Computed values

Formula & Case & Theory & Remark & log10(sr) at 300 °C, with sr the reactive sticking coefficient without blocking by the layer \\
\hline
reaction Ru(MeCp)2* → Ru(cyclo[C(CH2)CHCHCHCH])(MeCp)* + H* on Ru(0001) precovered with 7.5 O per nm² & surface cell area 1.59 nm² & harmonic transition-state theory on rev-vdW-DF2 & this method missed its lab check on clean surfaces' barriers; the barrier may be too high, as the path starts above the reactants' lowest state; any barrier to entering the layer is left out; may be too fast, as any rise to the separated fragments isn't counted & -0.1 \\
N2H4(ads) → NH2NH(ads) + H(ads) on Mo(321) at an I precoverage of 6.3 nm⁻² & surface cell area 1.11 nm² & harmonic transition-state theory on optB88-vdW//rev-vdW-DF2 & the same calculation in rev-vdW-DF2 missed its lab check on clean surfaces' barriers; the barrier may be too high, as the path starts above the reactants' lowest state; any barrier to entering the layer is left out & 0.0 \\
surface reaction CH3CH(CH3)OH(ads) → CH3CH(CH3)O(ads) + H(ads) on Cp-covered Ir(111) (1.9 Cp nm⁻²) & surface cell area 1.61 nm² & harmonic transition-state theory on rev-vdW-DF2 & this method missed its lab check on clean surfaces' barriers; the layer has a lower arrangement that the search missed; any barrier to entering the layer is left out; may be too fast, as any rise to the separated fragments isn't counted & -2.4 \\
surface reaction N2H4(ads) → NH2NH(ads) + H(ads) on Cp-covered Rh(211) (1.7 Cp nm⁻²) & surface cell area 1.78 nm² & harmonic transition-state theory on rev-vdW-DF2 & this method missed its lab check on clean surfaces' barriers; the search may have missed a lower arrangement of the layer; any barrier to entering the layer is left out & 0.0 \\